Calculated properties

* CaNi3Sb2 [C2/m], (100) surface, 21.3 Å film: DFT (PBEsol) computed E_g 0.00 eV
* Pb₂AgCa [P4/nmm]: r2SCAN meta-GGA average volume per atom 26.6 Å^3/atom